According to PBEsol on HSE06 geometries, a nearest-neighbor F_N–Al_Ga pair in wurtzite GaN (P6₃mc) (charge +1, spin 1/2, about Cs symmetry, nucleus: Ga with 3 N at 1.94 Å, with the most spin) (remark: this charge is never the stable one) has a nuclear quadrupole coupling constant (NQCC) of gallium-69 of 41.9 MHz and a spin density integrated over the atom's Voronoi cell of 0.282 electrons.